DFT results

Vacancy-mediated Os diffusion in cobalt disilicide (Fm$\bar{3}$m) (on Co's site, paired with a vacancy of Co) was studied in PBEsol on r²SCAN geometries (remark: not checked against measurements; an upper bound; activation energies built on it missed their lab check), where its activation energy for migration in three dimensions equals 2.22 eV and its E$_{saddle}$,max (solute hops) − E$_{min}$ (solute–vacancy pair) equals 1.64 eV.
An O atom (bonded to 4 Zn at 1.95 to 2.07 Å) in amorphous In-Zn-O with In:Zn = 1:5 (defect-free, quenched sample 5) was studied in HSE06 on r²SCAN geometries (remark: such values missed their lab check; a learned potential made the glass), where its C_Q(¹⁷O) equals 0.99 MHz.
Mn on In's site in zinc-blende InAs (F-43m) (charge -1, 5 unpaired electrons, no free-carrier scattering) was studied in HSE06 (partly with r²SCAN force constants) + T-matrix and Boltzmann transport (remark: the same calculation in r2SCAN missed its lab check on dopants that give free carriers; the defect's scattering is probably a little low; leaves out scattering by the defect's spin or reorientation; the change in the bonds probably reaches beyond the atoms calculated), where its defect concentration giving Δκ$_L$/κ$_L$,0 = −10% at 300 K equals 2.9e+19 per cm³ and its defect concentration giving Δκ$_L$/κ$_L$,0 = −50% at 300 K equals 4.6e+20 per cm³.
Within r²SCAN on HSE06 geometries, an Al–Al defect pair (Al$_{Si}$–Al$_{Si}$) in 4H-silicon carbide (4H polytype, charge -1, spin 1/2, on the hexagonal site of Si and the hexagonal site of Si, about Cs symmetry, nucleus: Al with 4 C at 1.96 to 2.01 Å, part of the defect, 2.0 Å from the atom with the most spin, mean of 2 alike) (remark: the isotropic part lacks core polarization) is found to have a ²⁷Al isotropic hyperfine coupling constant of -21.6 MHz and a ²⁷Al dipolar hyperfine coupling b (A$_∥$ = a$_{iso}$ + 2b) of 7.52 MHz.
The reaction In-O + H2 → In-H + H-O of one molecule with one In-O bond in vitreous InGaZnO$_4$ (at one 2.19 Å bond picked as typical, with the attacked In bonded to 6 O, and the leaving O to 4 In at angles of 108°, 112° and 139° to the bond, before the molecule comes) was studied in r²SCAN+rVV10 (remark: a learned potential made the glass), where its Bader effective charge of the In being attacked equals 1.96 e and its QTAIM charge of the leaving O atom equals -1.28 e.
The recoil ejection of Cl from the surface of GaN(0001) with 0.75 ML Cl (three per four top-layer Ga atoms) (kick along the outward normal to the Cl atom, which has 1 Cl-Ga bond to the surface and is outermost, 1.05 nm² cell at 0 K, one trajectory after a recoil of 4.642 eV) was studied in r²SCAN molecular dynamics, where its sphere-integrated magnetic moment on the Cl after 10.46 fs equals 0.00 μB, its sphere-integrated magnetic moment on the Cl after 23.32 fs equals 0.00 μB, its sphere-integrated magnetic moment on the Cl after 38.99 fs equals 0.00 μB, its sphere-integrated magnetic moment on the Cl after 55.83 fs equals 0.00 μB and its sphere-integrated magnetic moment on the Cl after 75.48 fs equals 0.39 μB.
Within r²SCAN molecular dynamics, the recoil ejection of H from the surface of Si(111), with one H on each top Si atom (kick 25° from the outward normal at a random open azimuth to the H atom, which has 1 H-Si bond to the surface and is outermost, 1.15 nm² cell at 0 K, one trajectory after a recoil of 3.886 eV) is found to have a restoring force on H at 2.46 fs of 2.87 eV/Å, a restoring force on H at 5.24 fs of 2.18 eV/Å, a restoring force on H at 10.72 fs of 0.51 eV/Å, a restoring force on H at 18.07 fs of 0.14 eV/Å and a restoring force on H at 27.63 fs of 0.04 eV/Å.
the substitutionally P-doped Σ5 (210)[001] symmetric tilt GB in fcc Cu (one P atom per 0.14 nm² of boundary, pulled along its normal at 0 K with the lateral lattice held, 30-site bicrystal 3.6 Å across at its narrowest with boundaries 12 Å apart) was studied in r²SCAN (remark: not checked against measurements), where its relative change in ideal tensile strength, (σ$_{max}$ − σ$_{max}$(clean GB))/σ$_{max}$(clean GB) equals -29.6 %.
Within transition-state theory on RPBE with PBEsol's prefactor, a single Mn adatom at an A step (with a square microfacet) of Rh(111) (remark: the same calculation in r2SCAN+rVV10 missed its lab check on barriers; only a scale, as the barrier is under 3 kT) is found to have an intralayer hop rate per path on the terrace, 250 °C of 1.8e+11 s⁻¹ and an intralayer hop rate per path on the terrace, 400 °C of 3.1e+11 s⁻¹.
the gas-phase dissociative ionization e⁻ + Zr(OMe)4(SMe2) → Zr(OMe)3(SMe2)⁺ + OCH3 + 2 e⁻ was studied in PBE0-D3(BJ)//ωB97X-D3(BJ) (remark: not checked against measurements), where its thermodynamic threshold energy at 0 K equals 8.92 eV.
a freestanding (101)-oriented tetragonal ZrO$_2$ (P42/nmc) thin film with a thickness of 6 cation layers (indexed on a 3.6 × 3.6 × 5.2 Å cell, 1×2 cell, bare, doped with 1 Si for Zr per 91 Å² cell, dopants in the second cation layer) was studied in one-shot HSE06 on r²SCAN+rVV10 orbitals and geometries (remark: the same calculation in r2SCAN+rVV10 missed its lab check), where its segregation energy E$_{seg}$ with respect to the middle of the film (negative values favor segregation) equals -0.333 eV per Si.
the gas-phase dissociative electron attachment e⁻ + Te(NH2)(OtBu) → Te(OtBu) + NH2⁻ was studied in r²SCAN-D4//ωB97X-D3(BJ) (remark: not checked against measurements), where its thermodynamic threshold energy at 0 K equals 1.71 eV.
An ordered monolayer of the carboxylic acid C9H18O2 (R-COOH → RCOO* + ½ H2, R = octyl) on unfunctionalized RuAl(110) was studied in rev-vdW-DF2 (remark: this kind of calculation missed its lab check; r2SCAN+rVV10's magnetism here may be an artefact), where its SAM packing density with the lowest energy per adsorbate (3.19 vs 3.99 vs 5.32) equals 5.32 molecules/nm².
Within r²SCAN-D4//ωB97X-D3(BJ), the gas-phase WOCl$_4$ + GeH$_3$ abstraction product complex before separation into WOCl$_3$ and GeH$_3$Cl (doublet) (remark: not checked against measurements; strong spin-orbit coupling is left out) is found to have an enthalpy change from the free reactants at 298 K of -139.3 kJ/mol.
A Cl atom occupying an O lattice site in monoclinic zirconia (on the O site with 3 Zr neighbours at a mean 2.09 Å, net spin 1 μB at charge 0 and 0 μB at charge -1) was studied in DD-r²SCAN, where its mass-weighted atomic displacement between the relaxed 0 and -1 charge states equals 1.38 amu^½ Å and its largest shift in atomic position between the relaxed 0 and -1 charge states equals 0.13 Å.
Within rev-vdW-DF2, fluorine-assisted activation HI* + F* → HF* + I* on Ru(0001) precovered with 11.8 F per nm² (1.02 nm² cell) (remark: this method missed its lab check on clean surfaces' barriers; the barrier may be far too high, as the top wasn't joined to the reactant; a lower path, on which other bonds change too, may exist; no saddle, as the path falls straight to the products) is found to have a proposed-path barrier height with the reactants adsorbed far apart as the zero of energy of 0.39 eV.
A Cl atom (bonded to 2 Hf of the surface) of reacted SiCl4 (split into Cl3Si (on O) and Cl (on Hf)) on F-terminated amorphous HfO$_2$ (6.7 F nm⁻²) (coverage 0.84 per nm²) was studied in PBEsol ΔSCF on r²SCAN+rVV10 geometries (remark: not checked against measurements; one small patch, and a learned potential made the glass; the surface is metastable, as it has a lower form; other products may be lower), where its ΔBE(Cl 2p3/2) vs. Cl bonded to Si in SiCl$_4$(g) equals -2.76 eV.
F on O's site next to Zn on Sn's site in rutile SnO2 (P42/mnm) (charge 0, spin 1/2, about Cs symmetry, nucleus: Sn with 6 O at 2.03 to 2.09 Å, 4.8 Å from the atom with the most spin, mean of 2 alike) was studied in PBEsol on HSE06 geometries, where its spin density integrated over the atom's Voronoi cell equals -0.001 electrons.
An O atom (bonded to 1 Ga and 3 Zn; 2.97 Å from the defect) at an O vacancy (charge +2; the missing O was bonded to 2 In and 1 Ga; nearest metals Ga at 1.8 Å, In at 2.4 Å, In at 2.6 Å, Zn at 3.2 Å and In at 3.5 Å) in amorphous 5:1:6 indium-gallium-zinc oxide was studied in r²SCAN (remark: such values missed their lab check; a learned potential made the glass; the sign means little, as η is near 1), where its C_Q(¹⁷O) equals 2.70 MHz and its EFG asymmetry parameter η equals 0.98.
The reaction OH* + N2H4 → NHNH2* + H2O (surface group's replacement) on hydroxylated bixbyite In$_2$O$_3$(111) with 3.4 bridging OH/nm² (1.78 nm² cell) was studied in RPBE//r²SCAN+rVV10 (remark: not checked against measurements), where its adsorption energy before reaction (negative if bound) equals -0.52 eV, its E(separated products) − E(separated reactants) equals 0.04 eV, its product-complex energy relative to the separated reactants (products adsorbed, not yet desorbed) equals -0.16 eV and its desorption energy of the gaseous product equals 0.21 eV.
Within PBEsol, Hf on W's site at the 1/2⟨111⟩ 71° mixed dislocation in W (Im-3m) (Burgers vector 1/2⟨111⟩, line along ⟨111⟩, glide plane (110), one defect per 8.2 Å of line) is found to have a nearest-neighbor distance of Hf at the dislocation core of 2.76 Å, a q_Löwdin(Hf) at the dislocation core of -0.04 e, a core-centre distance of the minimum-energy site of 2.4 Å and an excess Voronoi volume of the lowest-energy site, evaluated in the undecorated dislocation core of 13.0 %.
Within one-shot HSE06 on r²SCAN+rVV10 orbitals and geometries, an isolated GeO$_2$(100) slab of 6 cation planes built from the α-PbO$_2$-like Pbcn phase (indexed on a 4.3 × 5.3 × 4.8 Å cell, with 1 HF taken up on each face per 25 Å² cell) (remark: this method missed its lab check; sensitive to the arrangement of H; the k-mesh can miss a band edge) is found to have an ionization energy (IE) from the bulk VBM to the mean vacuum level of the two faces of 9.94 eV.
Within harmonic transition-state theory on r²SCAN+rVV10//rev-vdW-DF2, the reaction SiHI3* → SiHI2* + I* on Sc/Si-terminated ScSi(010) (axes c < a < b) (remark: the same calculation in rev-vdW-DF2 missed its lab check on barriers; it probably has a faster way to split; no saddle, as the path falls straight to the products; a reactant or product has no intact minimum) is found to have a log10 of the backward rate constant in site⁻¹ s⁻¹ at 300 °C and unit coverages of 8.4.
the reaction Pt(CH3)2(Cp)* → Pt(CH3)2* + (Cp)* on Pt(111) was studied in rev-vdW-DF2 (remark: this method puts whole depositions too far uphill; an adsorbate's ring lies on the surface, and has nearly left its metal), where its ΔE of reaction with adsorbates at infinite separation equals -0.40 eV.